loss of H⁺ from [FeF(H2O)5]²⁺ to form [FeF(OH)(H2O)4]⁺ in aqueous solution; r²SCAN-D4/SMD//B3LYP-D4 with 12 explicit outer waters (remark: the same calculation in ωB97M-V/SMD missed its lab check; the method's mean absolute error on like measurements is 2.6 log units); acid ionization constant (pK_a) at 25 °C: -0.3
OH-terminated amorphous TiO2 (4.1 OH nm⁻²), reaction Ru(tmm)(CO)3 → Ru(tmm)(CO)2* + CO (Ru(tmm)(CO)3 = tricarbonyl(trimethylenemethane)ruthenium), 10 Pa gas pressure, 1.46 nm² cell; transition-state theory on HSE06-D3(BJ)//r²SCAN+rVV10 (remark: r2SCAN+rVV10 missed its lab check on sticking probabilities; a lower path may exist; one patch of a glass that a learned potential made; with estimated vibrations); common logarithm of the net per-site reaction rate in s⁻¹ at 150 °C, competition from other reactions ignored: -11.0; common logarithm of the net per-site reaction rate in s⁻¹ at 250 °C, competition from other reactions ignored: -9.1; common logarithm of the net per-site reaction rate in s⁻¹ at 350 °C, competition from other reactions ignored: -7.8; common logarithm of the net per-site reaction rate in s⁻¹ at 450 °C, competition from other reactions ignored: -6.8
reaction Ti(C6H6)* → Ti* + C6H6* on Si-terminated C49-TiSi2(021) (axes a < c < b); harmonic transition-state theory on optB88-vdW//rev-vdW-DF2 (remark: the same calculation in rev-vdW-DF2 missed its lab check on barriers; only an estimate, as no saddle converged); log₁₀ of the forward rate constant k_f (s⁻¹) at 200 °C: -7.8; log₁₀ of the forward rate constant k_f (s⁻¹) at 300 °C: -4.0; log₁₀ of the forward rate constant k_f (s⁻¹) at 400 °C: -1.3; log10 of the backward rate constant in site⁻¹ s⁻¹ at 300 °C and unit coverages: 8.5
Al (space group Fm-3m, no. 225), (111) cleavage with V replacing Al atoms at the fracture plane, V at the cleaved surface after relaxation, V areal density 3.63 nm⁻², i.e. 1 per 4 in-plane primitive cells, uncharged cell, interlayer spacing 2.30 Å at the cut; r²SCAN; work function (of the face with V): 4.14 eV